At the PBEsol on HSE06 geometries level, a missing oxygen atom (v(O)) in alpha-aluminium oxide (space group R-3c, No. 167) (charge +1, spin 1/2, about C2 symmetry, nucleus: O with 4 Al at 1.84 to 1.98 Å, 1.84 Å from the atom with the most spin, mean of 2 alike) shows an isotropic ¹⁷O HFCC of -10.4 MHz, an anisotropic ¹⁷O hyperfine coupling constant b (A∥ = a + 2b) of -2.54 MHz, an eQV_zz/h at the ¹⁷O nucleus of 2.09 MHz and a Voronoi spin population of the atom of 0.019 electrons.